Simulation summary

With GGA-PBEsol, we obtain for S_i migration in zinc-blende InP (path: the lowest for long-range travel, charge 0) (remark: the same calculation in r2SCAN missed its lab check) a migration volume (positive if pressure raises the barrier) of 2.9 Å3, a minimum ∂E_m/∂ε_biax over orientations, (001) plane, tensile strain positive of -35 meV/%, a highest slope of migration energy vs. tensile biaxial strain in the (001) plane among hop orientations of 38 meV/%, a min. dE_m/dε over orientations (uniaxial stress ∥ [110], tensile ε > 0) of -17 meV/% and a largest (most positive) strain coefficient of the migration energy among orientations, under uniaxial tension along [110] of 49 meV/%.
Calculations on the reaction As2(g) → As2* (adsorption of a growth species) on clean (110) face of AlSb (1.61 nm² slab cell) with rev-vdW-DF2//r2SCAN+rVV10 (remark: not checked against measurements) yield an adsorption energy (negative values indicate binding) of -1.45 eV.
With r2SCAN meta-GGA, we obtain for an O atom (bonded to 3 In and 1 Zn; 3.73 Å from the defect) at interstitial H (charge +1; as a hydroxyl; nearest metals Ga at 2.6 Å, In at 2.6 Å, In at 2.8 Å, In at 3.0 Å and In at 3.3 Å) in a-InGaZnO (In:Ga:Zn = 4:1:1) (remark: not checked against measurements; a learned potential made the glass; the structure isn't a minimum in HSE06; includes a lasting rearrangement of the glass; without the cell's charged background, about 0.2 eV higher per unit of positive charge; with the core hole its sign may differ) an initial-state ΔBE(O 1s) vs. the O mean in the defect-free film of 0.53 eV and a defect-induced initial-state shift in the O 1s binding energy of the same atom of 0.15 eV.
With r2SCAN+rVV10, we obtain for the etch step HF(g) → F (on 1 Mo) + H (on 1 N) (HF splitting its H-F bond, starting over Mo and N) on Mo2N(001) (β phase, bare surface) (lateral cell area of 1.44 nm²) (remark: not checked against measurements; its electronic state is in doubt; r2SCAN+rVV10's magnetism here may be an artefact; the surface is metastable, as it has a lower form) a binding energy of the reactant on the surface before reaction (negative if bound) of -0.52 eV and an E(product) − E(separated reactants) of -1.29 eV.
Calculations on Al(CH3)2Cl* → Al(CH3)2* + Cl* on Al-terminated RuAl(100) with 2.5 EtCp nm⁻² preadsorbed (simulation cell of 1.61 nm² in the surface plane) with r2SCAN+rVV10//rev-vdW-DF2 (remark: the same calculation in rev-vdW-DF2 missed its lab check on clean surfaces' barriers; the saddle has no imaginary mode on a rigid slab; the layer rearranges into a higher form than its reference, and a lower one may exist; the search may have missed a lower arrangement of the layer; the clean surface's cell may differ in width; it binds differently on the clean surface) yield a change in transition-state energy from the clean surface, with both energies relative to the gas of 0.88 eV.
Calculations on La on Zr's site next to a vacancy of O in ZrSiO4 [I41/amd] (charge +2, spin 1/2, about C1 symmetry, nucleus: Zr with 8 O at 2.05 to 2.31 Å, 2.12 Å from the atom with the most spin) with PBEsol on HSE06 geometries (remark: the defect's images may have set the spin's place; the isotropic part is numerically unsure by about 3 MHz; the isotropic part lacks core polarization) yield a ⁹¹Zr isotropic hyperfine coupling constant of 7.69 MHz.
With HISS, we obtain for the C_2O≡Si• center near the SiO2/3C-SiC(001) interface (0.8 Å into the 3C-SiC from interface 1, total charge 0, reaction: Si• + H2O → Si-OH + H) (remark: one path at one site in one model; the bonds that change differ from those named; a higher saddle may be missing; not checked against measurements) a transition-state energy relative to the isolated neutral dangling bond and gas-phase H2O of 2.44 eV.
Calculations on the third transition state in the aqueous cleavage of the Si-N bond of Si(NH2)(OH)2-NH2 (a cluster model of silicon nitride) by two HF (3 further explicit waters, etchant at 1 mol/L, its parts already together, associative path; at this point: Si-F forms) with ωB97M-V/SMD//B3LYP-D4 yield a Si-N Wiberg bond order (bond to the leaving group) of 0.47, a charge of the central Si in Knizia's intrinsic atomic orbital scheme of 1.89 e, an IAO charge on the leaving N of -0.76 e and a Wiberg bond index of the forming Si–F bond of 0.13.
Calculations on a bilayer of GaSe-type GaInSe2 (Se-In-Ga-Se from the bottom) on GaSe-type GaInSe2 (Se-Ga-In-Se from the bottom) sliding from AbbA BaaB to AbbA CbbC stacking (stacking sequence read from the bottom up, capital letters denote anions) with rev-vdW-DF2 (remark: not checked against measurements; sensitive to the choice of valence shells) yield an interlayer binding energy (in AbbA CbbC stacking) of 15.99 meV/Å², an energy barrier for layer sliding from AbbA CbbC stacking of 16.23 meV per unit cell, a sliding barrier per area (out of AbbA CbbC stacking) of 1.230 meV/Å², an interlayer sliding barrier for sliding away from AbbA BaaB stacking of 14.54 meV per unit cell and a peak interlayer shear stress (out of AbbA CbbC stacking) of 282 MPa.
With r2SCAN+rVV10 on r2SCAN geometries, we obtain for one impact of a neutral 25 eV Ar atom on Cl/Ge(100)-(2×1) (two Cl per dimer, one on each atom) (normal incidence aimed 0.90 Å from Cl and 0.65 Å from Ge, the first 2.0 Å above the top and the second at the top, slab at 0 K, at F_max on the projectile) (remark: not checked against measurements; one trajectory, not a mean) a potential energy U, with U = 0 for the slab at rest and the projectile infinitely far away of 10.12 eV.
Calculations on an O atom (bonded to 2 In and 1 Ga; 3.50 Å from the defect) at interstitial H (charge +1; as a hydroxyl; nearest metals Ga at 2.4 Å, Ga at 2.5 Å, Ga at 3.2 Å, Ga at 3.2 Å and In at 3.5 Å) in a-InGaZnO (In:Ga:Zn = 2:3:1) with LAK on r2SCAN geometries (remark: such values missed their lab check; a learned potential made the glass; includes a lasting rearrangement of the glass) yield a nuclear quadrupole coupling constant C_Q of ¹⁷O of 5.15 MHz.
Calculations on a pair made of hafnium on the aluminum site and silicon on the aluminum site in θ-Al2O3 [C2/m, #12] (charge -1, spin 1/2, on the Al site with 4 O at a mean 1.77 Å and the Al site with 6 O at a mean 1.93 Å, about Cs symmetry, nucleus: Al with 4 O at 1.76 to 1.81 Å, 2.98 Å from the atom with the most spin, mean of 2 alike) with HSE06 hybrid DFT (remark: the isotropic part lacks core polarization) yield an a_iso(²⁷Al) of 65.3 MHz and a ²⁷Al dipolar hyperfine coupling b (A_∥ = a_iso + 2b) of 11.3 MHz.